Calculated properties

Compound	Functional	Remark	Result
R-3m RbNdS2(10-14) on P4/nmm SmSF(001)	r2SCAN+rVV10	-	W_sep 0.482 J/m²; minimum atom–atom distance between film and substrate 2.75 angstrom; interface dipole -1.19 eV
V (100)/Sr2TiO4 (001) contact	r2SCAN+rVV10 with HSE06 band edges	this method failed a lab check: a barrier's change between two metals on one substrate	Schottky barrier Φn -0.0581 eV; Schottky barrier Φp 3.59 eV